Within r2SCAN, Al3Sr5F19 [I4/m] is found to have a c-axis hole effective mass of 24 m_e.
Within r2SCAN, NpAgNaS3 [P2_1/m] is found to have an Ag–S nearest-neighbor distance of 2.50 Å, a Np–S nearest-neighbor distance of 2.62 Å and a Na–S nearest-neighbor distance of 2.80 Å.
Within r2SCAN, WVTi [P-1] is found to have a D(E_F) with spin-orbit interaction of 1.11 per eV per atom and a cohesive energy with SOC of 5.61 eV atom⁻¹.
Within r2SCAN+rVV10, Li2SrPbCl6 [R3] is found to have a formation energy per atom of -2.1 eV atom⁻¹.
Within r2SCAN shifted to the HSE06 gap, Ba2ZnScB3O9 [P-1] is found to have a refractive index at 589 nm for light polarized at 34° to a of 1.74, an index of refraction along c at a wavelength of 589 nm of 1.79 and a refractive index at 589 nm in a direction 55° from the b axis of 1.80.
Within HSE06, C12H17ClN4O [P-1] is found to have a calculated minimum direct band gap of 4.06 eV and a calculated energy gap including spin-orbit interaction of 4.03 eV.
Within r2SCAN+rVV10 shifted to the HSE06 gap, Ga2HgLi2Cl6 [P-1] is found to have a static refractive index n(0) of 1.80, an optical dielectric constant of 3.22, a n(589 nm) of 1.84, a long-wavelength refractive-index anisotropy of 0.050, a birefringence (λ = 589 nm) of 0.066 and an Abbe number of 22.
V6SnSb [Pm-3] was studied in r2SCAN, where its nearest-neighbour spacing d(V–V) equals 2.43 Å, its V–Sb nearest-neighbor distance equals 2.74 Å and its V–Sn nearest-neighbor distance equals 2.76 Å.
FeCuF5 [P-1] was studied in r2SCAN+U, where its E_hull equals 25 meV atom⁻¹ and its D_calc equals 3.95 g/cm^3.
Within r2SCAN, h-zirconium ruthenium phosphide is found to have a reflectance (λ = 450 nm) of 51 %, a reflectance (λ = 550 nm) of 53 %, a reflectance (λ = 633 nm) of 51 % and a reflectance (λ = 650 nm) of 51 %.
MgZrRh [Pnma] was studied in r2SCAN, where its reflectance (λ = 450 nm) equals 47 %, its reflectance (λ = 550 nm) equals 50 %, its reflectance (λ = 633 nm) equals 48 % and its reflectance (λ = 650 nm) equals 49 %.
KSrPO4 (potassium strontium phosphate) [Pnma] was studied in r2SCAN, where its C11 equals 130 GPa, its C12 equals 39.5 GPa, its C13 equals 38.6 GPa, its C22 equals 123 GPa, its C23 equals 43.9 GPa and its C33 equals 129 GPa.